Calculated properties

1. supported Rh cluster of 6 atoms on α-SiO2(101) (cristobalite) with 4.9 single SiOH/nm², lowest total energy among the structures sampled, no cluster-surface reaction: r²SCAN+rVV10 (remark: this method missed its lab check; may include a change of the surface itself; the intact adatom is only metastable) cluster binding energy per atom vs. separated adatoms on the surface (positive = bound) 1.90 eV
2. Co(acac)3 adsorbed on Co/Si-terminated CoSi(100) precovered with 14.1 Si per nm², 1.56 nm² cell, acac: acetylacetonate: optB88-vdW//rev-vdW-DF2 (remark: the same calculation in rev-vdW-DF2 missed its lab check on clean surfaces; the surface itself rearranges) energy of adsorption (negative = exothermic) -1.18 eV, change in adsorption energy relative to the clean surface (positive = weaker binding) 1.13 eV
3. MnCl2(10-14), reaction Mn* + N2H4(g) → Mn(N2H4)* at a top Mn atom (originally bonded to 5 Cl), 1.58 nm² cell: RPBE//r²SCAN+rVV10 (remark: not checked against measurements) ΔE_rxn for the ligand-uptake step -0.56 eV
4. cubic yttrium(III) oxide (Ia-3), N-N pair (N_O–N_O), lowest-energy configuration for each charge state: HSE06 (remark: the supercell may bias an open shell's anisotropy; not checked against measurements) (dE_f/dε_∥)_min over orientations, (001) biaxial strain, tension positive, q = +2, EF = E_VBM -128 meV/%, maximum dE_f/dε over defect orientations for biaxial tensile strain in the (001) plane, q = +2, EF at the VBM 39 meV/%, minimum ∂E_form/∂ε over orientations, uniaxial tension along [110] with lateral relaxation, charge state +2, Fermi level at Ev -51 meV/%, formation energy change per unit tensile strain under [110] uniaxial stress, highest value over orientations, q = +2, EF at the valence band maximum 50 meV/%
5. alpha-Al2O3 (R-3c), Mg on Al's site next to Y on Al's site, charge +1, spin 1, about C1 symmetry, nucleus: Al with 6 O at 1.80 to 2.13 Å, 2.13 Å from the atom with the most spin: HSE06 (remark: the isotropic part lacks core polarization) isotropic ²⁷Al HFCC -12.3 MHz, ²⁷Al anisotropic hyperfine constant b (A∥ = a + 2b) -0.24 MHz
6. reaction Ir(cod)(Cp)* → Ir(cyclo[CCHCHCHCH])(cod)* + H* on Ir(111) precovered with 1.2 (Cp) per nm², 1.61 nm² cell, cod: 1,5-cyclooctadiene: r²SCAN+rVV10//rev-vdW-DF2 (remark: the same calculation in rev-vdW-DF2 missed its lab check on clean surfaces' barriers; any barrier to entering the layer is left out) ETS − E(gas-phase reactant) -1.16 eV
7. Rh(CH2CHCH2)(CO)2* → Rh(CH2CHCH)(CO)2* + H* elementary reaction on Si-terminated MnP-type RhSi ((011) facet, axes b < a < c) with an Rh precoverage of 20.2 per nm², 1.58 nm² of surface per periodic cell: harmonic transition-state theory on rev-vdW-DF2 (remark: this method missed its lab check on clean surfaces' barriers; an adsorbed state may be short-lived; it may split as it lands; the barrier may be too high, as the path starts above the reactants' lowest state; may be too fast, as any rise to the separated fragments isn't counted) log10(k1/s⁻¹), forward step, T = 200 °C 5.9, log10(k1/s⁻¹), forward step, T = 300 °C 7.3, log10(k1/s⁻¹), forward step, T = 400 °C 8.3
8. uncoated NiAl(110) substrate, ordered monolayer of the phosphonic acid C2H7O3P (R-PO(OH)2 → RPO3H* + ½ H2, R = ethyl), 2-molecule cell, 3.46 molecules/nm²: BEEF-vdW on rev-vdW-DF2 geometries (remark: not checked against measurements) grafting energy per molecule from the vapour onto the ungrafted surface (favourable when negative) -2.08 eV, Φ_bare 4.91 eV
9. F⁺ fragment ion production via e⁻ + CrOF4 → CrOF3 + F⁺ + 2e⁻ in the gas phase: CCSD(T)//ωB97X-D3(BJ) (remark: not checked against measurements; some of this molecule's thresholds have a large triples correction) thermodynamic threshold (T = 0 K) 19.18 eV
10. acetylacetone (enol) adsorbed on β-Si3N4(0001) with 6.0 Si-H and 6.0 NH per nm², coverage 0.67 × 10¹⁴ cm⁻², molecular state: rev-vdW-DF2//r²SCAN+rVV10 (remark: not checked against measurements) adsorption energy, defined as E(adsorbate/surface) − E(surface) − E(free adsorbate) -0.52 eV
11. V2N (P-31m), dissolved Ge, rich limits set by the pure elements or spontaneous vacancies, ignoring other compounds: r²SCAN (remark: this method missed its lab check; this route is in doubt) equilibrium activation energy for diffusion by the V vacancy mechanism, relative to its most stable site (V-rich limit) 5.52 eV, equilibrium activation energy Q for diffusion via V vacancies in the N-rich limit, measured from its lowest-energy site 3.27 eV
12. V2AlC (vanadium aluminum carbide) (P63/mmc), migration of the Cl interstitial, along the fastest diffusion direction, in the (001) plane: RPBE + harmonic transition-state theory on rescaled r²SCAN geometries and vibrations (remark: not checked against measurements; one saddle of the network is mostly a move of host atoms, with an assumed prefactor; most of the impurity would be trapped at vacancies, so a measured diffusivity would be lower) common logarithm of the diffusion constant in m² s⁻¹ at 100 °C -28.9, common logarithm of the diffusion constant in m² s⁻¹ at 400 °C -18.7, common logarithm of the diffusion constant in m² s⁻¹ at 800 °C -14.0, Arrhenius activation energy Ea of diffusion at 400 °C 1.68 eV, log₁₀[D₀/(m² s⁻¹)] at 400 °C -6.1
13. a-Al2O3/bixbyite In2O3(001), W on In's site with added H (charge +3; spin moment 1 μB; at the interface; nearest its centre are O at 0.9 Å, H at 1.5 Å and W at 1.5 Å) in a stack: PBEsol on HSE06 geometries (remark: atoms' shifts narrowly missed their lab check; one small model of the interface; includes a wider rearrangement of the stack) O 1s ΔBE due to the defect (initial state, single atom, r = 3.7 Å from the defect centre) 0.56 eV, initial-state contribution to the defect-induced O 1s binding-energy shift ΔEB of an individual atom 3.8 Å from the defect center (algebraically lower of 2 distinct shifts at that distance) 0.86 eV, defect-induced initial-state O 1s binding-energy shift for one atom 3.8 Å from the defect center (higher-valued of 2 site types at that distance) 1.15 eV, Al 2p ΔBE due to the defect (initial state, single atom, r = 4.4 Å from the defect centre) 0.61 eV
14. otherwise H-terminated 4H-SiC(11-20), reaction SiCl2(g) + CH3* → CH2(SiHCl2)* (insertion in a surface bond) at a surface Si atom, H* on a neighboring C, 1.07 nm² periodic cell: transition-state theory on HSE06-D3(BJ)//r²SCAN+rVV10 with a CCSD(T) cluster correction (remark: not checked against measurements; a higher saddle may lie on the way) log10 of the reaction rate per free site (s⁻¹) from the gas phase at 1 Torr and 1100 °C -4.0, log10 of the reaction rate per free site (s⁻¹) from the gas phase at 1 Torr and 1350 °C -3.0, log10 of the reaction rate per free site (s⁻¹) from the gas phase at 1 Torr and 1600 °C -2.3, log10(kf/s⁻¹) at 1100 °C starting from the adsorbed pre-reaction complex 4.8, log10(kf/s⁻¹) at 1350 °C starting from the adsorbed pre-reaction complex 6.0, log10(kf/s⁻¹) at 1600 °C starting from the adsorbed pre-reaction complex 6.9
15. transfer of one hydrogen atom from HCOOH* to the surface, leaving COOH*, on Mo(321) initially covered with 2.4 Cp rings/nm², 1.67 nm² of surface per periodic cell: optB88-vdW//rev-vdW-DF2 (remark: the same calculation in rev-vdW-DF2 missed its lab check on clean surfaces' barriers; the layer has a lower arrangement that the search missed; the barrier may be far too high, as the path may not begin at the reactant's lowest pose; the clean surface's cell may differ in width) TS energy shift, covered minus clean surface, gas-referenced 0.45 eV
16. the reaction CCCHCHO* + O* → CCCHCO* + OH* on Rh(100): optB88-vdW//rev-vdW-DF2 (remark: the same calculation in rev-vdW-DF2 missed its lab check) activation energy relative to the separately adsorbed reactants 1.49 eV